[DFT-r2SCAN] Be-Hf co-doped wurtzite GaN with 25% Be and 25% Hf on the cation sites, stress-free, one quasi-random Ga24Be12Hf12N48 cell, single domain (remark: the same calculation in r2SCAN+rVV10 missed its lab check): d33 = 10.5 pm/V, d31 = -3.6 pm/V, d15 = -0.2 pm/V, d33,f (clamped film, along c) = 7.27 pm/V
[r2SCAN+rVV10] Ca-substituted polar orthorhombic HfO2 with Ca on 3.12% of cation sites and 1.56% of the O sites vacant to compensate it, stress-free, one quasi-random Hf31CaO63 cell, single domain, axis 1 the long one and 3 along the polarization as counted from fluorite (remark: not checked against measurements): d33 = -1.9 pm/V, d31 = -2.0 pm/V, d32 = -2.2 pm/V, d15 = -2.2 pm/V, d24 = 6.2 pm/V, d33,f (clamped film, along c) = -3.27 pm/V
[DFT-HSE06] wurtzite-type Al0.83Sc0.17N with indium substituted on 4.17% of the cation sites, stress-free, one quasi-random Al38Sc8In2N48 cell, single domain (remark: the same calculation in r2SCAN+rVV10 missed its lab check): d33 = 9.8 pm/V, d31 = -3.9 pm/V, d15 = -2.9 pm/V, d33,f (clamped film, along c) = 6.48 pm/V
[DFT-PBEsol] wurtzite-type Ga0.75Sc0.25N with boron substituted on 4.17% of the cation sites, stress-free, one quasi-random Ga34Sc12B2N48 cell, single domain (remark: the same calculation in r2SCAN+rVV10 missed its lab check): d33 = 9.1 pm/V, d31 = -3.7 pm/V, d15 = -3.0 pm/V, d33,f (clamped film, along c) = 5.70 pm/V
[r2SCAN+rVV10] Be-substituted polar orthorhombic Hf0.5Zr0.5O2 with Be on 9.38% of cation sites and 4.69% of the O sites vacant to compensate it, stress-free, one quasi-random Zr15Hf14Be3O61 cell, single domain, axis 1 the long one and 3 along the polarization as counted from fluorite (remark: not checked against measurements): d33 = -0.9 pm/V, d31 = -1.7 pm/V, d32 = -1.8 pm/V, d15 = -0.6 pm/V, d24 = 6.1 pm/V, d33,f (clamped film, along c) = -2.17 pm/V
[DFT-HSE06] HfO2 (polar orthorhombic, No. 29) doped with La and W on 12.5% and 6.25% of the cation sites respectively, stress-free, one quasi-random Hf26La4W2O64 cell, single domain, axis 1 the long one and 3 along the polarization as counted from fluorite (remark: not checked against measurements): d33 = -6.1 pm/V, d31 = -18.2 pm/V, d32 = 4.0 pm/V, d15 = -10.9 pm/V, d24 = -2.0 pm/V, d33,f (clamped film, along c) = -6.83 pm/V
[DFT-r2SCAN] Zn-Si co-doped wurtzite Al0.75Sc0.25N with 4.17% Zn and 4.17% Si on the cation sites, stress-free, one quasi-random Al32Sc12Si2Zn2N48 cell, single domain (remark: the same calculation in r2SCAN+rVV10 missed its lab check): d33 = 13.4 pm/V, d31 = -5.0 pm/V, d15 = -2.6 pm/V, d33,f (clamped film, along c) = 8.39 pm/V
[r2SCAN+rVV10] wurtzite Al0.67Sc0.33N with 12.5% Zn on the cation sublattice compensated by V_N on 4.17% of N sites, stress-free, one quasi-random Al26Sc16Zn6N46 cell, single domain (remark: this method missed its lab check): d33 = 25.9 pm/V, d31 = -9.1 pm/V, d15 = -2.7 pm/V, d33,f (clamped film, along c) = 13.84 pm/V
[DFT-r2SCAN] wurtzite AlN with Ti on 4.17% of the cation sites and C on 4.17% of the anion sites, stress-free, one quasi-random Al46Ti2C2N46 cell, single domain (remark: the same calculation in r2SCAN+rVV10 missed its lab check): d33 = 5.4 pm/V, d31 = -2.1 pm/V, d15 = -2.1 pm/V, d33,f (clamped film, along c) = 4.17 pm/V
[DFT-r2SCAN] polar orthorhombic (Pca21) ZrO2 with Nd on 6.25% of the cation sites and compensating vacancies on 1.56% of the O sites, stress-free, one quasi-random Zr30Nd2O63 cell, single domain, axis 1 the long one and 3 along the polarization as counted from fluorite (remark: not checked against measurements): d33 = -2.2 pm/V, d31 = -3.5 pm/V, d32 = -3.3 pm/V, d15 = -4.4 pm/V, d24 = 8.7 pm/V, d33,f (clamped film, along c) = -4.29 pm/V
[r2SCAN+rVV10] polar orthorhombic (Pca21) ZrO2 with Ti on 3.12% of the cation sites, stress-free, one quasi-random Zr31TiO64 cell, single domain, axis 1 the long one and 3 along the polarization as counted from fluorite (remark: not checked against measurements): d33 = -2.9 pm/V, d31 = -4.3 pm/V, d32 = -3.5 pm/V, d15 = -4.5 pm/V, d24 = 8.1 pm/V, d33,f (clamped film, along c) = -5.14 pm/V
[DFT-PBEsol] Mg-Hf co-doped wurtzite Al0.75Sc0.25N with 8.33% Mg and 8.33% Hf on the cation sites, stress-free, one quasi-random Al28Sc12Hf4Mg4N48 cell, single domain (remark: the same calculation in r2SCAN+rVV10 missed its lab check): d33 = 42.9 pm/V, d31 = -15.2 pm/V, d15 = -2.6 pm/V, d33,f (clamped film, along c) = 18.28 pm/V
[DFT-HSE06] polar ZrO2 (Pca2_1, No. 29) with 12.5% Y occupancy of the cation positions, the dopants grouped on adjoining sites and 3.12% of the O positions left empty to compensate, stress-free, Zr28Y4O62 cell, single domain, axis 1 the long one and 3 along the polarization as counted from fluorite (remark: not checked against measurements; the polar phase is strongly distorted): d33 = 1.2 pm/V, d31 = -1.5 pm/V, d32 = -2.4 pm/V, d15 = 1.5 pm/V, d24 = 11.4 pm/V, d33,f (clamped film, along c) = 0.05 pm/V
[DFT (LDA)] wurtzite Ga0.75Sc0.25N with Gd on 8.33% of the cation sites, stress-free, one quasi-random Ga32Sc12Gd4N48 cell, single domain (remark: the same calculation in r2SCAN+rVV10 missed its lab check): d33 = 15.5 pm/V, d31 = -6.0 pm/V, d15 = -4.4 pm/V, d33,f (clamped film, along c) = 8.90 pm/V
[DFT-r2SCAN] wurtzite AlN with Sc on 33.3% of the cation sites, stress-free, one quasi-random Al32Sc16N48 cell, single domain: d33 = 20.5 pm/V, d31 = -7.4 pm/V, d15 = -2.2 pm/V, d33,f (clamped film, along c) = 11.32 pm/V
[DFT-r2SCAN] wurtzite AlN with 6.25% Ca on the cation sublattice compensated by V_N on 2.08% of N sites, stress-free, one quasi-random Al45Ca3N47 cell, single domain (remark: the same calculation in r2SCAN+rVV10 missed its lab check): d33 = 9.0 pm/V, d31 = -2.3 pm/V, d15 = -3.0 pm/V, d33,f (clamped film, along c) = 7.61 pm/V